Computed values

compound & symmetry & theory & remark & energy of CH4's fragments side by side in r2SCAN [eV] \\
\hline
cubic DyCu₄Ag (111) surface & No. 216 & r2SCAN & on the Dy side of (111), nearest to Cu and Dy & 0.19 \\